Calculated properties

AlTi3N4 (Pm-3m), single selenium impurity atom
functional: r²SCAN
solution energy of Se on the N site: 2.78 eV
enthalpy of solution of Se substituting for N at the solubility limit: 4.39 eV
misfit volume of substitutional selenium on the nitrogen sublattice: 16.5 Å^3

Ti2SiN (P63/mmc), dilute Se solute
functional: GGA-PBEsol
solution energy of Se on the N site: 2.64 eV
enthalpy of solution of Se substituting for N at the solubility limit: 3.91 eV
misfit volume of substitutional selenium on the nitrogen sublattice: 15.7 Å^3